DFT results

* HfO2 [P42/nmc]: HSE06 calculated minimum direct energy gap 6.43 eV [experiment: HfO2 (phase not stated): smallest direct gap 5.9 eV]
* In2Te2Se [Cc]: HSE06 calculated minimum direct energy gap 1.69 eV
* zinc-blende AlAs [F-43m]: HSE06 calculated minimum direct energy gap 2.85 eV, D_calc 3.69 g/cm³, signed distance to the hull of all other phases (positive above) -615 meV per atom [experiment: smallest direct gap 3.0 eV (298 K), density 3.76 g/cm³ (cubic, 300 K)]
* MgGa2SiN4 [I-42m]: HSE06 calculated minimum direct energy gap 4.42 eV
* Ti3O3N2 [Cmcm]: HSE06 calculated minimum direct energy gap 2.85 eV
* NaInSe2 [R-3m]: HSE06 calculated minimum direct energy gap 2.12 eV, calculated E_g (with SOC) 1.77 eV
* MgTiF6 [R-3]: HSE06 calculated minimum direct energy gap 7.05 eV
* Al2Te3 [Cc]: HSE06 calculated minimum direct energy gap 2.26 eV, calculated E_g (with SOC) 1.99 eV [experiment: Al2Te3 (phase not stated): band gap 2.5 eV; Al2Te3 (wurtzite, P63mc): optical gap 2.2 eV (300 K)]